First-principles data

GaAlSe2 (space group P-6m2) by r²SCAN+rVV10 -> strong optical absorption onset E_onset at 10 μm⁻¹ 3.076 eV, power reflection coefficient at 589 nm 23.89 %, n(589 nm) 2.911, imaginary refractive index (589 nm) 0.060, n(193 nm) 1.801, imaginary refractive index (193 nm) 2.271